{"compound": "tetragonal Y₄SiTe₄", "space_group": "I4/m", "method": "r²SCAN", "energy of formation [eV/atom]": -1.37}